Calculated properties

According to PBE0-D3(BJ)//ωB97X-D3(BJ), an intermediate of the gas-phase ligand exchange NbF5 + AlI3 → NbF4I + AlFI2 (singlet, with both the old and the new bonds) (remark: not checked against measurements) has a 298 K enthalpy referenced to the isolated reactants of -95.9 kJ mol⁻¹.
According to r²SCAN-D4//ωB97X-D3(BJ), the pre-reactive complex for the protonolysis reaction BCl₃ + CH₃OH → BCl₂OCH₃ + HCl in the gas phase (spin singlet) (remark: not checked against measurements) has a 298 K enthalpy referenced to the isolated reactants of -47.7 kJ mol⁻¹.
At the r²SCAN-D4//ωB97X-D3(BJ) level, the reactant complex of the gas-phase oxidative addition Rh(C2H4)Cp + SiH2Cl2 → RhH(SiHCl2)(C2H4)Cp (spin singlet) (remark: not checked against measurements) shows a 298 K enthalpy referenced to the isolated reactants of -72.8 kJ mol⁻¹.
According to PW6B95-D3(BJ)//ωB97X-D3(BJ), an intermediate of the gas-phase ligand exchange Ni(CH2CHCH2)Cp + Al(CH3)3 → Ni(CH3)Cp + Al(CH2CHCH2)(CH3)2 (singlet state, old and new bonds both present) (remark: not checked against measurements) has a 298 K enthalpy referenced to the isolated reactants of -5.5 kJ mol⁻¹.
At the r²SCAN-D4//ωB97X-D3(BJ) level, the reactant complex of the gas-phase oxidative addition Ru(Me-amd)2(CO) + H2O → RuH(Me-amd)2(OH)(CO) (singlet; Me-amd: N,N'-dimethylacetamidinate) (remark: not checked against measurements) shows a 298 K enthalpy referenced to the isolated reactants of -79.1 kJ mol⁻¹.
At the r²SCAN-D4//ωB97X-D3(BJ) level, the reactant complex for Al(CH₃)₃ + SiF(OH)(OSiH₃)₂ → Al(OSiF(OSiH₃)₂)(CH₃)₂ + CH₄ in the gas phase (singlet; second reactant: a molecular model of a silanol beside a fluoride; surface modeled: silica) (remark: not checked against measurements) shows a 298 K enthalpy referenced to the isolated reactants of -70.2 kJ mol⁻¹.
According to PBE0-D3(BJ)//ωB97X-D3(BJ), the reactant complex of the gas-phase reaction Ru(dmbd)(CO)2 + Si(NH2)(OSiH3)3 → RuH(NHSi(OSiH3)3)(dmbd)(CO)2 (singlet; second reactant: a molecular model of an amino group on oxide; surface modeled: silicon oxynitride; dmbd: 2,3-dimethylbutadiene) (remark: not checked against measurements) has a 298 K enthalpy referenced to the isolated reactants of -101.1 kJ mol⁻¹.
According to PBE0-D3(BJ)//ωB97X-D3(BJ), the product complex of the gas-phase ligand exchange Al(CH3CH(CH3)O)(CH3)2 + Zn(C2H5)2 → Al(C2H5)(CH3)2 + Zn(CH3CH(CH3)O)(C2H5) (spin singlet) (remark: not checked against measurements) has a 298 K enthalpy referenced to the isolated reactants of -90.0 kJ mol⁻¹.
At the PBE0-D3(BJ)//ωB97X-D3(BJ) level, the pre-reactive complex for the protonolysis reaction MoOF₄ + HCOOH → MoO(HCOO)F₃ + HF in the gas phase (spin singlet) (remark: not checked against measurements) shows a 298 K enthalpy referenced to the isolated reactants of -71.1 kJ mol⁻¹.
According to PBE0-D3(BJ)//ωB97X-D3(BJ), the reactant complex of the gas-phase addition RuOF4 + CH3OH → Ru(CH3O)(OH)F4 (singlet) (remark: not checked against measurements) has a 298 K enthalpy referenced to the isolated reactants of -39.1 kJ mol⁻¹.
At the PBE0-D3(BJ)//ωB97X-D3(BJ) level, an intermediate of the gas-phase ligand exchange TaCl5 + Al(C2H5)3 → Ta(C2H5)Cl4 + Al(C2H5)2Cl (singlet, with both the old and the new bonds) (remark: not checked against measurements) shows a 298 K enthalpy referenced to the isolated reactants of -85.1 kJ mol⁻¹.
At the PW6B95-D3(BJ)//ωB97X-D3(BJ) level, the reactant complex of the gas-phase reaction Mo(cyclo[CH2CHCHCHCHCHCH])(CO)2 + SiF(OH)(OSiH3)2 → MoH(cyclo[CH2CHCHCHCHCHCH])(OSiF(OSiH3)2)(CO)2 (singlet; second reactant: a molecular model of a silanol beside a fluoride; surface modeled: silica) (remark: not checked against measurements) shows a 298 K enthalpy referenced to the isolated reactants of -94.7 kJ mol⁻¹.
According to ωB97M-V//ωB97X-D3(BJ), the reactant complex of the gas-phase reaction HfCpCl3 + Si(OH)(CH3)(OSiH3)2 → Hf(OSi(CH3)(OSiH3)2)CpCl2 + HCl (singlet; second reactant: a molecular model of a silanol beside a methyl; surface modeled: a low-k organosilicate) (remark: not checked against measurements) has a 298 K enthalpy referenced to the isolated reactants of -65.6 kJ mol⁻¹.
At the PW6B95-D3(BJ)//ωB97X-D3(BJ) level, the reactant complex of the gas-phase reaction Ru(C2H5)Cp(CO) + Si(OOH)(OSiH3)3 → RuH(OOSi(OSiH3)3)(C2H5)Cp(CO) (singlet; second reactant: a molecular model of a hydroperoxide; surface modeled: silica) (remark: not checked against measurements) shows a 298 K enthalpy referenced to the isolated reactants of -49.1 kJ mol⁻¹.
At the ωB97M-V//ωB97X-D3(BJ) level, the exit-channel complex of the gas-phase Rh(CH₂CHCH₂)₃ + AlI₃ → Rh(CH₂CHCH₂)₂I + Al(CH₂CHCH₂)I₂ ligand exchange (spin singlet) (remark: not checked against measurements) shows a 298 K enthalpy referenced to the isolated reactants of -112.1 kJ mol⁻¹.
At the PBE0-D3(BJ)//ωB97X-D3(BJ) level, an oxidative-addition intermediate for Co(CO)₃(g) + H₂(g) → CoH₂(CO)₃(g) (doublet, with both the old and the new bonds) (remark: not checked against measurements) shows a 298 K enthalpy referenced to the isolated reactants of -33.6 kJ mol⁻¹.
At the r²SCAN-D4//ωB97X-D3(BJ) level, the product complex of the gas-phase ligand exchange SiH(N(CH3)2)3 + AlH3 → SiH2(N(CH3)2)2 + AlH2(N(CH3)2) (spin singlet) (remark: not checked against measurements) shows a 298 K enthalpy referenced to the isolated reactants of -127.3 kJ mol⁻¹.
According to PW6B95-D3(BJ)//ωB97X-D3(BJ), the reactant complex of the gas-phase ligand exchange CoCp(CO)2 + AlH3 → CoH(CO)2 + AlH2Cp (singlet) (remark: not checked against measurements) has a 298 K enthalpy referenced to the isolated reactants of -62.9 kJ mol⁻¹.
According to ωB97M-V//ωB97X-D3(BJ), the reactant-side complex (SiCl₃(CH₂CH₂CH₃) + HOSiH₂OSiH₂OH → SiCl₂(CH₂CH₂CH₃)(OSiH₂OSiH₂OH) + HCl, gas phase) (singlet; path: proton relay through the neighboring OH; second reactant: a molecular model of a pair of neighbouring silanols; surface modeled: silica) (remark: not checked against measurements) has a 298 K enthalpy referenced to the isolated reactants of -26.3 kJ mol⁻¹.
According to r²SCAN-D4//ωB97X-D3(BJ), the reactant complex of the gas-phase protolysis MoOCl3 + CH3OH → MoO(CH3O)Cl2 + HCl (doublet) (remark: not checked against measurements) has a 298 K enthalpy referenced to the isolated reactants of -95.2 kJ mol⁻¹.
At the ωB97M-V//ωB97X-D3(BJ) level, the product complex of the gas-phase ligand exchange Rh(CH2CHCH2)3 + SiH3N(CH3)2 → Rh(CH2CHCH2)2(N(CH3)2) + SiH3CH2CHCH2 (spin singlet) (remark: not checked against measurements) shows a 298 K enthalpy referenced to the isolated reactants of 83.0 kJ mol⁻¹.
According to r²SCAN-D4//ωB97X-D3(BJ), the reactant complex of the gas-phase abstraction ZrF4 + CH3 → ZrF3 + CH3F (doublet) (remark: not checked against measurements) has a 298 K enthalpy referenced to the isolated reactants of -20.2 kJ mol⁻¹.
According to ωB97M-V//ωB97X-D3(BJ), the reactant adduct in the vapor-phase ligand-exchange step RhF₆ + AlCl₃ → RhClF₅ + AlCl₂F (quartet PES) (remark: not checked against measurements) has a 298 K enthalpy referenced to the isolated reactants of -260.0 kJ mol⁻¹.
According to ωB97M-V//ωB97X-D3(BJ), the prereaction complex for the insertion WCl₅(g) + SiF₂(g) → W(SiClF₂)Cl₄(g) (doublet spin state) (remark: not checked against measurements; strong spin-orbit coupling is left out) has a 298 K enthalpy referenced to the isolated reactants of -35.3 kJ mol⁻¹.
According to ωB97M-V//ωB97X-D3(BJ), the reactant complex of the gas-phase reaction CoCp(CO) + HOSiH2OSiH2OH → CoH(OSiH2OSiH2OH)Cp(CO) (triplet; second reactant: a molecular model of a pair of neighbouring silanols; surface modeled: silica) (remark: not checked against measurements) has a 298 K enthalpy referenced to the isolated reactants of -50.9 kJ mol⁻¹.
At the PBE0-D3(BJ)//ωB97X-D3(BJ) level, the reactant complex of the gas-phase protolysis MoH2Cp2 + HI → MoHCp2I + H2 (spin singlet) (remark: not checked against measurements) shows a 298 K enthalpy referenced to the isolated reactants of -38.2 kJ mol⁻¹.
At the PW6B95-D3(BJ)//ωB97X-D3(BJ) level, the prereaction complex for the insertion SiH(CH₃)₃(g) + SiHCl(g) → CH₃Si(CH₃)₂SiH₂Cl(g) (spin singlet) (remark: not checked against measurements) shows a 298 K enthalpy referenced to the isolated reactants of -49.1 kJ mol⁻¹.
According to r²SCAN-D4//ωB97X-D3(BJ), the post-abstraction complex for MoO₂Cl₂ + SiH₃ → MoO₂Cl + SiH₃Cl (gas phase) (doublet spin state) (remark: not checked against measurements) has a 298 K enthalpy referenced to the isolated reactants of -61.6 kJ mol⁻¹.
At the PW6B95-D3(BJ)//ωB97X-D3(BJ) level, the entrance-channel complex of the gas-phase GeCl₂ + SiH₃ → GeCl + SiH₃Cl abstraction (doublet spin state) (remark: not checked against measurements) shows a 298 K enthalpy referenced to the isolated reactants of -111.1 kJ mol⁻¹.
According to PW6B95-D3(BJ)//ωB97X-D3(BJ), the reactant complex of the gas-phase reaction Al(CH3CH(CH3)O)(CH3)2 + SiH(NH2)3 → AlH(CH3)2 + Si(NH2)3(OCH(CH3)2) (singlet; second reactant: a molecular model of a hydride on nitride; surface modeled: silicon nitride) (remark: not checked against measurements) has a 298 K enthalpy referenced to the isolated reactants of -108.4 kJ mol⁻¹.
According to PW6B95-D3(BJ)//ωB97X-D3(BJ), the exit-channel complex of the gas-phase WOCl₄ + AlH₃ → WH(O)Cl₃ + AlH₂Cl ligand exchange (spin singlet) (remark: not checked against measurements) has a 298 K enthalpy referenced to the isolated reactants of -173.2 kJ mol⁻¹.
According to ωB97M-V//ωB97X-D3(BJ), the product complex (PC) for the abstraction WOF₄(g) + H(g) → WOF₃(g) + HF(g) (doublet spin state) (remark: not checked against measurements; strong spin-orbit coupling is left out) has a 298 K enthalpy referenced to the isolated reactants of -82.0 kJ mol⁻¹.